Simulation summary

Ti2ZrMoS8 [P2/m] (on the lattice of Ti2ZrMoSe8) was studied in LDA, where its density of states within about 0.4 eV of the Fermi energy equals 0.502 states/eV per atom, its spin polarization near the Fermi level equals 8.95 % and its maximum spin magnetic moment on a single atom equals 0.777 Bohr magnetons.
Within r2SCAN+D3(BJ), Ca$_{4}$ZnCu$_{5}$In$_{2}$ [Amm2] (keeping the Ca$_{4}$ZnCu$_{5}$Al$_{2}$ lattice) is found to have a density of states within about 0.4 eV of the Fermi energy of 0.416 states/eV per atom.
Within rev-vdW-DF2, W2VTaS8 [Imm2] is found to have a density of states within about 0.4 eV of the Fermi energy of 0.330 states/eV per atom, a spin polarization near the Fermi level of -8.54 % and a maximum spin magnetic moment on a single atom of 0.727 Bohr magnetons.
Within rev-vdW-DF2, SnMo$_{2}$Se$_{8}$ [P$\bar{3}$m1] is found to have a density of states within about 0.4 eV of the Fermi energy of 0.515 states/eV per atom.
Within r²SCAN, Nb5Si3 [I4/mcm] is found to have a density of states within about 0.4 eV of the Fermi energy of 0.394 states/eV per atom.
Within r²SCAN, CrPd$_{2}$ [P2$_{1}$/m] ((001) plane strained biaxially by -2.4%) is found to have a density of states within about 0.4 eV of the Fermi energy of 0.944 states/eV per atom and a maximum spin magnetic moment on a single atom of 3.355 Bohr magnetons.
ScZr$_{3}$Cu$_{4}$ [I4/mmm] (I4/mmm ordered phase, 42% dissimilar pairs) was studied in r²SCAN, where its density of states within about 0.4 eV of the Fermi energy equals 1.073 states/eV per atom and its configurational energy (P4/mmm ordering taken as zero) equals 5.909 meV per atom.
La3Cu [Pnma] was studied in GGA-PBEsol, where its density of states within about 0.4 eV of the Fermi energy equals 1.285 states/eV per atom and its total-energy difference E − E_Cmcm equals 25.58 meV per atom.